crystal & system & theory & remark & result \\
\hline
dried non-crystalline SiO$_{2}$ with strained, surface-exposed Si and free OH at an areal density of 1.4 nm⁻² & C atom (bonded to H and 2 C; C-C 1.37 to 1.41 Å) of intact adsorbed pyrrole, coverage 0.69 per nm² & PBEsol ΔSCF on r2SCAN+rVV10 geometries & not checked against measurements; one small patch, and a learned potential made the glass; the surface is metastable, as it has a lower form & core-level C 1s binding-energy shift (relative to C bonded to H and 2 C in gaseous pyrrole) 1.41 eV \\
(0001) face of ruthenium with 25% of its hcp hollows filled by oxygen in a 2×2 superstructure & C atom (bonded to 3 H and C; one of 3 alike) of intact adsorbed NEt3, coverage 0.99 per nm² & r2SCAN ΔSCF on r2SCAN+rVV10 geometries & not checked against measurements; the hole is probably overscreened in this small cell & core-level C 1s binding-energy shift (relative to C bonded to 3 H and C in gaseous NEt3, after adding the adsorbate-free surface's work function) -0.19 eV; final-state (screening) part of the C 1s shift (relative to C bonded to 3 H and C in gaseous NEt3, after adding the adsorbate-free surface's work function) -1.40 eV \\